DFT results

When the band of the Si-O stretch of OH bonded to Si (the lower in wavenumber of 2 such; 2 modes per cell) at the reacting site after the step O-Ru(C5H5)(CO)2* + H2O → O-Ru(OH)(CO)2* + CpH (earlier: RuCpEt(CO)2 binds at O-H and loses Et as C2H6) on α-cristobalite SiO₂(101) surface with 4.9 single silanol groups per nm² (slab model with a cell area of 1.6 nm²) is calculated with rev-vdW-DF2 (remark: not checked against measurements; the product may have lower forms), the infrared intensity (per cell, field normal to the surface) is 99 km/mol.